Relaxed structures from a DFT study of interstitial Pd in Mg3CdTe4 (P-43m)

They can include metastable forms and reference structures, such as a clean host or a free molecule. Learned potentials proposed many of the starting structures, and made any amorphous part.

A periodic cell (Cd6Mg18PdTe24, charge -1, atomic moments summing to 0.5 μB), relaxed in r2SCAN+rVV10 with forces of up to 0.12 eV/Å left:
49
Lattice="6.4584 -6.4584 6.4584 6.4584 -6.4584 -6.4584 6.4584 12.9167 0" pbc="T T T"
Te 8 -4.917 -4.925
Te 11.246 4.763 -4.851
Te 8.142 1.58 -4.722
Mg 9.747 6.482 -3.25
Mg 9.659 -6.268 -3.187
Mg 6.65 -3.246 -3.2
Pd 9.705 -3.246 -3.209
Mg 12.711 -3.216 -3.196
Mg 9.723 -0.171 -3.183
Mg 12.911 3.234 -3.215
Te 14.505 -1.676 -1.652
Te 8.146 4.81 -1.703
Te 8.101 -8.058 -1.649
Te 4.87 -4.783 -1.647
Te 11.277 1.607 -1.633
Te 4.773 1.698 -1.61
Te 11.381 -4.933 -1.499
Te 8.007 -1.536 -1.514
Mg 9.693 -3.231 -0.155
Cd 6.554 6.56 -0.137
Mg 9.699 -9.659 -0.011
Cd 6.464 -6.439 0.001
Mg 16.081 -3.286 -0.001
Mg 3.286 -3.175 0.001
Cd 12.921 -0.021 0.003
Mg 9.67 3.205 -0.003
Cd 13.023 -6.598 0.13
Cd 6.363 0.121 0.127
Mg 3.238 3.228 0.175
Te 4.917 4.927 1.539
Te 8.123 -4.789 1.6
Te 11.255 -1.665 1.601
Te 14.573 1.627 1.611
Te 11.261 4.837 1.608
Te 8.118 8.157 1.612
Te 11.303 -8.176 1.723
Te 4.766 -1.578 1.736
Te 8.06 1.722 1.724
Mg 9.713 -6.427 3.209
Mg 6.474 -3.215 3.216
Mg 12.899 -3.239 3.218
Mg 9.661 -0.022 3.205
Mg 12.914 3.231 3.166
Mg 9.627 6.44 3.207
Te 14.584 4.786 4.748
Te 8.156 -1.703 4.844
Te 11.25 1.672 4.753
Te 11.231 8.108 4.755
Cd 12.825 6.352 6.322

A periodic cell (Cd6Mg18PdTe24, charge +2, atomic moments summing to 1.4 μB), relaxed in r2SCAN+rVV10:
49
Lattice="6.4584 -6.4584 6.4584 6.4584 -6.4584 -6.4584 6.4584 12.9167 0" pbc="T T T"
Te 8.135 -4.896 -4.889
Te 11.287 4.74 -4.873
Te 8.057 1.598 -4.82
Mg 9.696 -6.529 -3.265
Mg 9.69 -0.03 -3.261
Mg 12.944 3.183 -3.267
Mg 6.594 -3.296 -3.231
Mg 9.707 6.324 -3.236
Te 11.201 -4.815 -1.668
Te 4.797 1.577 -1.682
Te 11.231 1.676 -1.677
Te 17.663 1.658 -1.659
Te 14.51 4.822 -1.664
Te 11.268 8.082 -1.732
Te 14.541 -1.656 -1.637
Te 8.113 -1.639 -1.64
Te 8.073 4.781 -1.646
Te 8.074 11.248 -1.608
Cd 13.017 -6.312 -0.21
Cd 12.7 -0.141 -0.187
Mg 16.109 -3.29 -0.024
Mg 9.665 -3.223 0.024
Cd 6.45 -0.017 -0.036
Mg 3.259 3.201 -0.03
Mg 9.637 3.206 0.022
Mg 16.065 3.256 -0.044
Cd 6.438 6.429 -0.045
Cd 12.885 6.444 -0.043
Mg 9.725 9.616 0.017
Cd 19.195 0.116 0.064
Te 11.355 -8.132 1.641
Te 8.034 -4.837 1.594
Te 4.831 -1.663 1.591
Te 14.513 1.537 1.647
Te 8.044 1.612 1.629
Te 4.815 4.815 1.599
Te 11.242 4.849 1.595
Te 8.077 8.051 1.586
Te 11.258 -1.638 1.672
Pd 15.863 3.475 2.914
Mg 9.631 -6.423 3.158
Mg 12.896 -3.258 3.23
Mg 6.425 -3.244 3.204
Mg 9.631 0.001 3.223
Mg 6.422 3.225 3.204
Mg 12.8 3.246 3.179
Mg 9.638 6.444 3.207
Te 8.075 -1.695 4.813
Te 11.266 1.614 4.793

A periodic cell (Cd6Mg18PdTe24, charge +2, atomic moments summing to 1.5 μB), relaxed in r2SCAN+rVV10:
49
Lattice="6.4584 -6.4584 6.4584 6.4584 -6.4584 -6.4584 6.4584 12.9167 0" pbc="T T T"
Te 11.041 4.819 -4.87
Te 7.957 -4.833 -4.818
Mg 9.589 -6.469 -3.279
Mg 12.828 3.242 -3.278
Mg 12.883 -3.256 -3.236
Mg 6.434 -3.159 -3.217
Mg 9.714 -0.003 -3.24
Mg 9.738 6.635 -3.171
Mg 6.268 3.039 -3.106
Te 8.073 4.792 -1.851
Te 11.22 -4.841 -1.719
Te 11.244 1.662 -1.654
Te 17.674 1.694 -1.679
Te 14.432 4.847 -1.675
Te 4.828 -4.723 -1.575
Te 8.102 -1.582 -1.634
Te 14.522 -1.674 -1.511
Te 4.696 1.538 -1.519
Mg 16.237 -3.421 -0.174
Mg 9.689 -9.566 -0.082
Cd 12.836 -6.455 -0.115
Mg 9.704 -3.242 -0.068
Cd 19.252 0.059 -0.056
Cd 6.443 6.411 -0.064
Cd 6.45 -6.395 0.025
Cd 12.922 0.192 -0.029
Mg 3.134 3.22 0.047
Mg 9.661 3.255 -0.04
Mg 9.613 9.711 0.036
Cd 6.442 -0.035 0.058
Te 11.264 -8.023 1.632
Te 8.113 -4.771 1.63
Te 14.502 -4.756 1.608
Pd 14.516 -1.846 1.588
Te 11.443 -1.686 1.578
Te 8.101 1.657 1.615
Te 14.596 1.722 1.628
Te 4.821 4.818 1.603
Te 11.196 4.889 1.601
Te 8 8.061 1.614
Te 4.774 -1.64 1.654
Mg 9.7 -0.046 3.138
Mg 9.59 -6.476 3.247
Mg 6.45 -3.202 3.213
Mg 12.858 3.314 3.167
Mg 9.63 6.493 3.251
Te 11.352 1.543 4.678
Te 8.11 -1.606 4.804
Te 14.441 4.823 4.859

A periodic cell (Cd6Mg18PdTe24, charge +1, atomic moments summing to 0.7 μB), relaxed in r2SCAN+rVV10:
49
Lattice="6.4584 -6.4584 6.4584 6.4584 -6.4584 -6.4584 6.4584 12.9167 0" pbc="T T T"
Te 11.507 4.871 -4.88
Te 8.112 -4.807 -4.813
Te 8.069 1.602 -4.773
Pd 9.516 3.672 -3.676
Mg 9.645 6.445 -3.272
Mg 9.706 -6.47 -3.244
Mg 6.454 -3.24 -3.225
Mg 9.707 -0.064 -3.219
Mg 13.003 3.183 -3.217
Te 11.263 -4.773 -1.658
Te 11.285 1.63 -1.673
Te 11.269 8.051 -1.683
Te 8.128 -8.095 -1.632
Te 8.088 -1.652 -1.636
Te 14.564 -1.616 -1.643
Te 4.79 1.627 -1.635
Te 8.065 4.772 -1.613
Cd 12.806 -6.506 -0.113
Mg 9.705 -9.667 0.025
Cd 6.465 -6.459 -0.038
Mg 3.269 -3.239 -0.029
Mg 9.669 -3.22 0.021
Mg 16.104 -3.192 0.014
Cd 6.457 0.003 -0.034
Cd 12.927 0.004 -0.017
Mg 3.238 3.236 0.005
Mg 9.71 3.19 0.018
Cd 6.365 6.567 0.029
Te 8.07 -4.824 1.624
Te 4.829 -1.623 1.604
Te 11.277 -1.606 1.619
Te 8.087 1.616 1.619
Te 14.549 1.635 1.615
Te 4.857 4.812 1.617
Te 11.302 4.817 1.601
Te 8.147 8.06 1.594
Te 11.299 -8.073 1.656
Mg 9.67 -6.443 3.209
Mg 6.466 -3.193 3.202
Mg 12.827 -3.23 3.222
Mg 9.683 0.013 3.219
Mg 6.499 3.229 3.22
Mg 12.916 3.235 3.201
Mg 9.725 6.431 3.21
Te 4.804 -4.776 4.785
Te 8.111 -1.617 4.832
Te 11.246 1.687 4.814
Te 14.574 4.797 4.794
Cd 6.607 -6.288 6.27

A periodic cell (Cd6Mg18PdTe24, charge +1, atomic moments summing to 0.7 μB), relaxed in r2SCAN+rVV10 with forces of up to 0.14 eV/Å left:
49
Lattice="6.4584 -6.4584 6.4584 6.4584 -6.4584 -6.4584 6.4584 12.9167 0" pbc="T T T"
Te 8.081 1.577 -4.861
Te 8.098 -4.837 -4.831
Te 11.231 -1.66 -4.839
Te 11.294 4.804 -4.828
Mg 9.665 -6.492 -3.234
Mg 6.469 -3.257 -3.232
Mg 9.651 -0.044 -3.243
Mg 12.945 3.228 -3.244
Mg 9.734 6.405 -3.22
Te 11.282 -4.862 -1.656
Te 14.537 -1.662 -1.681
Te 11.264 1.621 -1.686
Te 4.788 1.652 -1.691
Te 8.072 -1.64 -1.619
Te 14.562 4.772 -1.604
Te 7.984 4.88 -1.614
Te 11.276 8.075 -1.649
Mg 9.619 -3.342 -0.072
Cd 12.931 0.014 -0.12
Mg 9.78 -9.718 -0.041
Cd 12.877 -6.519 -0.011
Mg 16.097 -3.201 0.027
Cd 0.016 -0.014 0.005
Cd 6.393 0.002 -0.042
Mg 3.191 3.222 -0.038
Mg 9.709 3.194 -0.034
Cd 12.911 6.435 -0.025
Mg 9.676 9.675 -0.031
Cd 6.348 6.523 0.057
Te 8.062 -4.851 1.629
Te 4.79 -1.638 1.604
Te 11.137 -1.591 1.618
Te 8.032 1.669 1.558
Te 11.242 4.823 1.588
Te 8.088 8.093 1.616
Te 11.269 -8.126 1.661
Te 14.521 1.66 1.675
Pd 13.399 -0.638 2.558
Mg 9.655 -6.482 3.216
Mg 12.933 -3.301 3.161
Mg 6.417 -3.237 3.188
Mg 6.412 3.222 3.201
Mg 9.66 6.45 3.2
Mg 9.568 0.08 3.251
Mg 12.839 3.264 3.255
Te 8.052 -1.653 4.787
Te 11.211 1.662 4.825
Te 14.532 4.806 4.81
Te 11.295 8.037 4.791

A periodic cell (Cd6Mg18PdTe24), relaxed in r2SCAN+rVV10:
49
Lattice="6.4584 -6.4584 6.4584 6.4584 -6.4584 -6.4584 6.4584 12.9167 0" pbc="T T T"
Te 7.959 -4.896 -4.856
Te 8.089 1.587 -4.801
Te 11.256 4.773 -4.817
Pd 10.14 -3.754 -3.648
Mg 9.698 -6.418 -3.23
Mg 6.442 -3.265 -3.204
Mg 12.856 -3.309 -3.24
Mg 9.702 -0.03 -3.206
Mg 6.443 3.181 -3.221
Mg 12.913 3.214 -3.208
Mg 9.692 6.442 -3.232
Te 14.524 -1.706 -1.654
Te 8.125 4.759 -1.654
Te 8.114 11.216 -1.657
Te 8.107 -8.099 -1.644
Te 8.108 -1.684 -1.626
Te 4.835 1.582 -1.615
Te 11.288 1.609 -1.613
Te 17.705 1.598 -1.63
Te 11.267 8.059 -1.609
Te 11.33 -4.906 -1.486
Cd 6.547 6.472 -0.091
Mg 9.69 -3.265 0.036
Mg 16.112 -3.274 0.006
Cd 6.464 -0.055 0.021
Cd 12.925 -0.056 -0.014
Mg 9.69 3.179 0.033
Mg 16.127 3.211 0.005
Cd 12.92 6.418 -0.001
Mg 9.693 9.66 0.036
Cd 13.027 -6.632 0.059
Mg 3.27 3.136 0.081
Te 8.068 -4.854 1.65
Te 14.543 1.593 1.625
Te 11.276 4.801 1.642
Te 4.859 4.886 1.606
Te 11.259 -8.132 1.66
Te 4.815 -1.657 1.665
Te 11.291 -1.659 1.652
Te 8.094 1.583 1.657
Te 8.082 8.069 1.653
Mg 9.681 -6.466 3.234
Mg 6.437 -3.266 3.247
Mg 9.687 -0.048 3.248
Mg 12.905 3.185 3.211
Mg 9.658 6.41 3.238
Te 8.149 -1.745 4.834
Te 11.271 1.611 4.826
Cd 12.846 6.318 6.36

A periodic cell (Cd6Mg18PdTe24), relaxed in r2SCAN+rVV10:
49
Lattice="6.4584 -6.4584 6.4584 6.4584 -6.4584 -6.4584 6.4584 12.9167 0" pbc="T T T"
Te 8.101 -4.789 -4.85
Te 11.241 -1.638 -4.843
Te 8.089 1.699 -4.764
Te 11.248 4.845 -4.822
Mg 9.667 -6.438 -3.238
Mg 6.47 -3.223 -3.231
Mg 12.89 -3.209 -3.238
Mg 9.671 -0.009 -3.226
Mg 6.423 3.283 -3.185
Mg 12.89 3.259 -3.228
Mg 9.663 6.464 -3.209
Te 8.073 -8.067 -1.631
Te 4.801 -4.792 -1.635
Te 11.198 -4.742 -1.634
Te 8.047 -1.596 -1.616
Te 14.531 -1.62 -1.638
Te 4.801 1.641 -1.638
Te 11.246 1.661 -1.637
Te 8.07 4.854 -1.59
Te 8.049 11.286 -1.595
Mg 3.156 3.307 -0.106
Cd 12.883 -12.878 0.021
Mg 9.682 -9.668 -0.014
Mg 3.212 -3.21 0.026
Mg 16.13 -3.221 -0.011
Cd 12.947 0.082 -0.039
Mg 9.657 3.236 0.03
Cd 12.85 6.45 -0.02
Cd 6.417 6.492 0.028
Mg 9.627 -3.167 0.05
Cd 6.437 0.015 0.065
Cd 12.696 -6.231 0.197
Te 8.076 -4.835 1.64
Te 11.302 -1.604 1.616
Te 11.226 -8.092 1.687
Te 4.819 -1.641 1.671
Te 8.091 1.632 1.675
Te 14.552 1.665 1.651
Te 11.262 4.833 1.66
Te 8.071 8.112 1.657
Mg 9.68 6.488 3.246
Mg 9.633 -6.455 3.275
Mg 6.542 -3.17 3.279
Mg 9.629 -0.094 3.279
Mg 12.89 3.228 3.254
Pd 9.492 -2.96 3.413
Te 4.831 -4.786 4.813
Te 11.241 1.62 4.815
Te 7.895 -1.449 4.987

A periodic cell (Cd6Mg18PdTe24, charge -1, atomic moments summing to 0.5 μB), relaxed in r2SCAN+rVV10:
49
Lattice="6.4584 -6.4584 6.4584 6.4584 -6.4584 -6.4584 6.4584 12.9167 0" pbc="T T T"
Te 11.463 4.953 -4.981
Te 8.145 1.632 -4.815
Te 8.096 -4.863 -4.637
Mg 12.817 3.262 -3.308
Mg 9.789 6.336 -3.318
Mg 9.702 -0.041 -3.236
Mg 6.5 3.224 -3.239
Mg 9.678 -6.551 -3.15
Mg 6.417 -3.269 -3.149
Te 8.127 4.819 -1.653
Te 11.301 -4.885 -1.619
Te 14.531 -1.737 -1.603
Te 8.087 -1.638 -1.627
Te 4.936 1.607 -1.631
Te 11.287 1.6 -1.644
Te 17.572 1.59 -1.63
Te 14.515 4.719 -1.607
Te 11.232 8.026 -1.602
Te 8.096 11.08 -1.626
Mg 9.687 -3.265 -0.037
Cd 12.922 -0.046 -0.014
Mg 3.144 3.131 0.043
Mg 9.674 3.184 -0.028
Cd 12.854 6.35 -0.033
Cd 6.451 6.41 -0.013
Cd 12.895 -6.464 0.1
Mg 16.251 -3.175 0.095
Cd 6.452 -0.079 0.067
Mg 16.104 3.179 0.068
Mg 9.661 9.587 0.07
Te 8.077 -4.883 1.518
Te 11.268 -1.673 1.632
Te 8.089 1.614 1.628
Te 4.811 4.766 1.614
Te 11.266 -8.132 1.678
Te 4.805 -1.699 1.667
Te 14.533 1.544 1.669
Te 11.249 4.753 1.659
Te 8.035 8.017 1.679
Mg 9.692 -0.009 3.223
Mg 12.886 3.135 3.235
Mg 6.437 3.181 3.226
Mg 9.62 6.368 3.248
Mg 9.625 -6.54 3.306
Mg 6.399 -3.339 3.287
Pd 8.828 -4.109 4.073
Te 8.062 -1.556 4.825
Te 11.252 1.593 4.854
Cd 7.272 -5.68 5.657

A periodic cell (Cd6Mg18PdTe24, charge -2), relaxed in r2SCAN+rVV10:
49
Lattice="6.4584 -6.4584 6.4584 6.4584 -6.4584 -6.4584 6.4584 12.9167 0" pbc="T T T"
Te 11.443 4.933 -4.963
Te 8.162 1.643 -4.832
Te 8.06 -4.894 -4.535
Mg 9.711 -0.035 -3.263
Mg 12.823 3.251 -3.308
Mg 9.789 6.356 -3.316
Mg 6.538 3.234 -3.245
Mg 9.694 -6.561 -3.127
Mg 6.413 -3.239 -3.124
Te 11.34 -4.888 -1.628
Te 14.515 -1.755 -1.625
Te 8.09 -1.585 -1.635
Te 17.49 1.548 -1.586
Te 5.005 1.638 -1.649
Te 11.291 1.594 -1.647
Te 14.516 4.696 -1.606
Te 8.141 4.841 -1.647
Te 11.217 8.039 -1.598
Te 8.087 11.004 -1.588
Mg 9.695 -3.253 -0.11
Cd 12.903 6.4 -0.064
Cd 12.915 -0.068 -0.016
Mg 3.038 3.022 0.013
Mg 9.702 3.211 -0.029
Cd 6.409 6.387 -0.014
Cd 12.905 -6.485 0.108
Mg 16.252 -3.174 0.072
Cd 6.425 -0.065 0.079
Mg 16.102 3.187 0.092
Mg 9.675 9.584 0.105
Te 8.113 -4.836 1.447
Te 11.266 -1.683 1.625
Te 8.107 1.638 1.605
Te 4.755 4.723 1.577
Te 11.281 4.783 1.649
Te 11.232 -8.093 1.716
Te 4.848 -1.736 1.718
Te 14.516 1.53 1.662
Te 8.011 7.992 1.667
Mg 9.687 0.007 3.205
Mg 12.901 3.136 3.235
Mg 6.424 3.18 3.189
Mg 9.604 6.367 3.242
Mg 9.539 -6.499 3.391
Mg 6.436 -3.438 3.393
Pd 8.851 -4.1 4.057
Te 8.076 -1.495 4.807
Te 11.253 1.596 4.834
Cd 7.347 -5.61 5.587

A periodic cell (Cd6Mg18PdTe24, charge +1, atomic moments summing to 0.7 μB), relaxed in r2SCAN+rVV10:
49
Lattice="6.4584 -6.4584 6.4584 6.4584 -6.4584 -6.4584 6.4584 12.9167 0" pbc="T T T"
Cd 12.888 6.39 -6.443
Te 8.064 -4.881 -4.823
Te 8.11 1.589 -4.849
Te 11.267 4.776 -4.801
Mg 6.528 3.228 -3.256
Mg 9.667 -6.48 -3.221
Mg 6.472 -3.275 -3.22
Mg 9.718 -0.017 -3.246
Mg 12.916 3.189 -3.227
Mg 9.708 6.436 -3.213
Te 11.283 -4.844 -1.671
Te 8.122 -1.669 -1.669
Te 4.842 -4.839 -1.6
Te 14.543 -1.681 -1.641
Te 4.922 1.593 -1.627
Te 11.296 1.596 -1.629
Te 17.728 1.58 -1.607
Te 8.116 4.806 -1.628
Te 14.57 4.778 -1.622
Te 8.09 11.238 -1.603
Cd 12.785 6.265 -0.064
Mg 16.154 -3.254 -0.015
Mg 9.731 -3.231 -0.035
Cd 12.945 -0.027 -0.006
Mg 3.197 3.152 0.027
Mg 9.696 3.19 -0.017
Mg 16.142 3.178 0.024
Cd 6.45 6.416 -0.011
Mg 9.67 9.636 0.034
Cd 12.772 -6.416 0.102
Cd 6.522 -0.194 0.083
Te 8.104 -4.875 1.557
Te 11.297 -1.663 1.639
Te 8.065 1.606 1.595
Te 4.802 4.779 1.601
Te 8.071 8.042 1.638
Te 11.252 -8.142 1.686
Te 4.808 -1.701 1.691
Te 14.56 1.59 1.652
Te 11.251 4.755 1.695
Mg 6.437 -3.344 3.244
Mg 9.717 0.025 3.181
Mg 6.459 3.217 3.199
Mg 12.941 3.176 3.249
Mg 9.659 6.434 3.246
Mg 9.644 -6.51 3.266
Pd 9.254 -3.645 3.689
Te 8.065 -1.546 4.827
Te 11.286 1.602 4.824

A periodic cell (Cd6Mg18PdTe24, charge +2, atomic moments summing to 1.4 μB), relaxed in r2SCAN+rVV10:
49
Lattice="6.4584 -6.4584 6.4584 6.4584 -6.4584 -6.4584 6.4584 12.9167 0" pbc="T T T"
Te 8.064 -4.755 -4.773
Te 11.317 -1.692 -4.775
Te 8.091 1.655 -4.827
Te 11.287 4.841 -4.76
Mg 9.68 -6.503 -3.236
Mg 6.263 -3.218 -3.243
Pd 9.682 -3.216 -3.17
Mg 9.686 0.038 -3.238
Mg 12.916 3.225 -3.197
Mg 9.64 6.465 -3.21
Te 11.359 -4.818 -1.69
Te 7.997 -1.625 -1.672
Te 4.799 1.638 -1.661
Te 11.297 -11.22 -1.617
Te 8.082 -8.074 -1.637
Te 1.66 -1.629 -1.614
Te 14.607 -1.612 -1.602
Te 11.29 1.608 -1.639
Te 8.092 4.758 -1.632
Te 11.236 8.069 -1.605
Mg 3.231 3.233 -0.053
Cd 6.623 6.568 -0.117
Mg 9.686 -3.228 -0.025
Mg 16.176 -3.208 0.03
Cd 12.935 0.009 0.002
Mg 9.744 3.225 0
Mg 16.092 3.231 0.002
Cd 12.901 6.445 0.004
Mg 9.665 9.661 0.029
Cd 13.041 -6.561 0.078
Cd 6.337 0.095 0.079
Te 11.211 -8.032 1.591
Te 8.081 -4.802 1.585
Te 4.814 -1.653 1.637
Te 11.289 -1.65 1.583
Te 8.162 1.582 1.595
Te 14.536 1.64 1.651
Te 11.298 4.821 1.653
Te 8.096 8.075 1.701
Mg 9.631 -6.418 3.21
Mg 6.483 -3.232 3.207
Mg 12.885 -3.223 3.208
Mg 9.745 -0.029 3.209
Mg 6.658 3.224 3.218
Mg 12.915 3.226 3.251
Mg 9.744 6.456 3.256
Te 8.115 -1.633 4.792
Te 11.269 1.619 4.855
Cd 12.768 6.329 6.335

A periodic cell (Cd6Mg18PdTe24, charge +2, atomic moments summing to 1.4 μB), relaxed in r2SCAN+rVV10:
49
Lattice="6.4584 -6.4584 6.4584 6.4584 -6.4584 -6.4584 6.4584 12.9167 0" pbc="T T T"
Te 8.009 -4.812 -4.808
Te 11.283 -1.559 -4.807
Te 11.297 4.828 -4.806
Pd 10.026 -3.572 -3.582
Mg 9.742 -6.528 -3.282
Mg 6.337 -3.183 -3.198
Mg 9.645 0.105 -3.204
Mg 12.923 3.231 -3.219
Mg 9.677 6.465 -3.242
Te 8.108 -8.066 -1.67
Te 1.698 -1.686 -1.652
Te 14.545 -1.654 -1.661
Te 8.103 -1.645 -1.691
Te 8.134 4.753 -1.663
Te 11.291 -11.269 -1.623
Te 11.283 -4.81 -1.574
Te 4.857 1.589 -1.65
Te 11.3 1.643 -1.629
Te 11.265 8.066 -1.625
Cd 6.66 6.562 -0.168
Mg 3.3 3.163 -0.052
Mg 16.164 -3.201 -0.012
Cd 6.48 -0.027 -0.013
Cd 12.935 -0.005 -0.026
Mg 9.727 3.218 0.03
Mg 16.108 3.222 -0.021
Cd 12.917 6.437 -0.016
Mg 9.698 9.641 0.033
Cd 13.082 -6.616 0.087
Mg 9.636 -3.18 0.058
Te 11.234 -8.068 1.588
Te 8.078 -4.837 1.618
Te 14.53 -4.773 1.599
Te 4.865 -1.664 1.613
Te 11.294 -1.616 1.615
Te 8.121 1.584 1.612
Te 14.551 1.617 1.613
Te 11.313 4.816 1.643
Te 8.1 8.065 1.685
Mg 9.67 -6.437 3.213
Mg 6.473 -3.261 3.222
Mg 12.879 -3.217 3.215
Mg 9.722 -0.012 3.226
Mg 6.549 3.183 3.176
Mg 12.929 3.2 3.215
Mg 9.726 6.427 3.238
Te 8.149 -1.689 4.809
Te 11.28 1.624 4.841
Cd 12.82 6.277 6.281

A periodic cell (Cd6Mg18PdTe24, charge +1, atomic moments summing to 0.7 μB), relaxed in r2SCAN+rVV10:
49
Lattice="6.4584 -6.4584 6.4584 6.4584 -6.4584 -6.4584 6.4584 12.9167 0" pbc="T T T"
Te 8.031 -4.86 -4.791
Te 11.338 -1.595 -4.786
Te 8.071 1.651 -4.829
Te 11.257 4.806 -4.783
Mg 9.678 -6.51 -3.234
Mg 6.37 -3.228 -3.234
Pd 9.685 -3.228 -3.199
Mg 9.691 0.051 -3.232
Mg 12.915 3.227 -3.208
Mg 9.659 6.459 -3.216
Te 11.346 -4.871 -1.695
Te 8.017 -1.572 -1.684
Te 11.301 -11.247 -1.624
Te 1.644 -1.624 -1.633
Te 14.584 -1.624 -1.621
Te 11.292 1.628 -1.624
Te 4.777 1.672 -1.63
Te 8.085 4.786 -1.631
Te 14.539 4.827 -1.625
Te 11.256 8.082 -1.625
Mg 9.684 -3.226 -0.107
Cd 6.58 6.551 -0.055
Mg 3.226 -3.228 0.003
Mg 16.154 -3.233 0.006
Cd 12.927 -0.007 0.003
Mg 9.721 3.233 0.004
Mg 16.116 3.225 0.003
Cd 12.907 6.461 0.002
Cd 13.016 -6.567 0.056
Cd 6.363 0.103 0.055
Mg 3.231 3.23 0.081
Te 11.236 -8.063 1.623
Te 8.105 -4.793 1.574
Te 11.265 -1.664 1.574
Te 4.837 -1.647 1.63
Te 8.138 1.611 1.623
Te 14.543 1.629 1.642
Te 11.294 4.828 1.647
Te 8.124 8.11 1.679
Mg 9.649 -6.415 3.216
Mg 6.492 -3.236 3.213
Mg 12.877 -3.218 3.217
Mg 9.726 -0.035 3.214
Mg 6.555 3.233 3.223
Mg 12.918 3.226 3.237
Mg 9.724 6.459 3.248
Te 8.139 -1.668 4.824
Te 11.279 1.618 4.833
Cd 12.811 6.358 6.402

A periodic cell (Cd12Mg36PdTe48, charge +2, atomic moments summing to 1.5 μB), relaxed in r2SCAN+rVV10:
97
Lattice="6.4584 12.9167 6.4584 6.4584 6.4584 -12.9167 -6.4584 12.9167 -6.4584" pbc="T T T"
Mg 3.065 19.251 -16.011
Te 4.782 14.61 -14.579
Te 1.525 17.67 -14.448
Mg 3.207 22.634 -12.96
Cd 6.403 12.999 -12.918
Mg 3.207 16.121 -12.857
Cd 6.44 25.889 -12.887
Cd -0.057 19.4 -12.848
Te 4.842 11.267 -11.311
Te 4.824 17.766 -11.308
Te 1.654 21.027 -11.305
Te 8.063 21.022 -11.306
Te 4.826 24.179 -11.32
Te 1.59 14.528 -11.243
Te -1.677 17.727 -11.245
Mg 6.477 9.721 -9.682
Mg 3.271 12.927 -9.716
Mg -0.009 16.167 -9.661
Mg 6.476 16.163 -9.706
Mg 3.243 19.402 -9.694
Mg 9.669 19.378 -9.703
Mg 0.009 22.612 -9.689
Mg 6.44 22.606 -9.683
Mg 3.219 25.808 -9.709
Mg 9.67 25.836 -9.689
Mg 6.407 29.032 -9.687
Te 4.849 8.086 -8.129
Te 1.689 11.243 -8.149
Te 8.082 11.308 -8.106
Te 4.822 14.572 -8.105
Te 1.643 17.749 -8.116
Te 8.093 17.746 -8.098
Te 4.812 21.023 -8.078
Te 1.634 24.194 -8.093
Te 8.08 24.204 -8.1
Te 4.788 27.446 -8.099
Te -1.668 14.559 -7.966
Mg -3.372 16.297 -6.6
Mg 3.277 9.68 -6.467
Cd 0.13 12.851 -6.534
Cd 6.473 12.961 -6.458
Mg 3.245 16.184 -6.487
Mg 9.701 16.152 -6.486
Cd 0.019 19.381 -6.509
Cd 6.45 19.373 -6.47
Mg 9.665 22.605 -6.47
Cd 6.436 25.83 -6.472
Mg 3.208 22.603 -6.447
Te 1.598 8.159 -4.856
Te 4.841 11.3 -4.841
Te -1.683 11.434 -4.832
Te -4.715 14.546 -4.846
Pd -1.753 14.583 -4.823
Te 1.588 14.582 -4.818
Te 8.122 14.568 -4.831
Te -1.624 17.601 -4.842
Te 4.814 17.742 -4.817
Te 11.302 17.759 -4.834
Te 1.604 20.983 -4.819
Te 8.086 21.006 -4.832
Te 4.804 24.215 -4.811
Mg 3.202 6.526 -3.274
Mg -0.041 22.607 -3.272
Mg 6.441 22.592 -3.266
Mg -0.022 9.738 -3.237
Mg 3.26 12.915 -3.229
Mg 6.476 16.153 -3.244
Mg 3.261 19.412 -3.23
Mg 9.677 19.374 -3.244
Mg 3.201 25.825 -3.223
Mg 0.152 16.259 -3.128
Te -1.646 14.559 -1.799
Te 1.531 4.93 -1.717
Te 1.633 11.3 -1.668
Te 4.833 14.565 -1.652
Te -1.641 20.994 -1.673
Te 1.607 24.189 -1.672
Te 4.809 8.091 -1.638
Te 1.704 17.822 -1.555
Te 8.093 17.75 -1.639
Te 4.824 21.058 -1.616
Mg 3.217 9.713 -0.022
Cd 0.013 12.91 -0.029
Cd 6.465 12.919 -0.01
Mg 3.265 16.132 0.023
Mg 9.673 16.144 -0.011
Cd 6.456 19.382 -0.017
Mg 3.187 22.635 -0.028
Te 1.655 8.092 1.619
Te 4.804 11.305 1.609
Te 8.098 14.555 1.644
Te 4.819 17.77 1.628
Te 1.647 21.052 1.647
Mg 3.219 6.439 3.214
Mg 6.422 16.141 3.187
Te 4.819 14.562 4.82
Cd 6.447 12.894 6.403
